First-principles data

A neutral niobium vacancy defect in trigonal Nb2CN [P-3m1] (36-atom simulation cell, with respect to the elemental phases) was studied in PET-OMAD-S (machine-learned potential), where its E_form equals 4.4 eV.

A neutral Cr vacancy in LiCrS2 [C2/m] (32-atom cell, from the pure elements) was studied in PBEsol, where its E_form equals 3.7 eV.

Within MS2, a neutral hafnium vacancy defect in rhombohedral TiHfCN [R3m] (28-atom simulation cell, with respect to the elemental phases) (remark: doubtful: it includes the strain energy of another functional's geometry) is found to have an E_form of 5.4 eV.

Within PBE, a neutral P vacancy in Au2PbP2 [Cmcm] (30-atom cell, from the pure elements) is found to have an E_form of 1.9 eV.

A neutral interstitial boron atom in cubic MoAl12 [Im-3] (26-atom simulation cell, Mo-rich chemical potentials) was studied in PBE (remark: doubtful), where its E_form equals 0.9 eV.

Neutral lead on the sulfur site in hexagonal TaPbS2 [P63/mmc] (32-atom simulation cell, with respect to the elemental phases) was studied in r2SCAN (remark: doubtful: it includes the strain energy of another functional's geometry), where its E_form equals 4.1 eV.

Neutral phosphorus on the arsenic site in trigonal ordered Ga0.5Al0.5P0.5As0.5 [P3m1] (36-atom simulation cell, with respect to the elemental phases) was studied in WC (remark: doubtful: it includes the strain energy of another functional's geometry), where its E_form equals -0.3 eV.

Within PET-OMAD-S (machine-learned potential), a neutral germanium vacancy defect in tetragonal ZrGeSb [P4/nmm] (24-atom simulation cell, with respect to the elemental phases) is found to have an E_form of 2.3 eV.